Q: What does r2SCAN with a full core hole give for an O atom (neighbours Ga at 1.87 Å (which has 4 O), Zn at 2.09 Å (3 O), In at 2.09 Å (6 O); 3.26 Å from the defect) at an O vacancy (charge 0; the missing O was bonded to 2 Ga and 1 Zn; nearest metals Ga at 2.3 Å, Zn at 2.7 Å, Ga at 3.1 Å, Ga at 3.2 Å and Zn at 3.5 Å) in glassy InGaZnO₄ (1 eV broadening, energy scale calibrated to ZnO's measured peak) (remark: not checked against measurements; a learned potential made the glass; includes a lasting rearrangement of the glass)?
A: The σ_peak (O K-edge absorption, 1st of 2 peaks) is 1.39 Mb and the O K-edge XANES peak height (absolute cross section, 2nd of 2 peaks) is 0.80 Mb.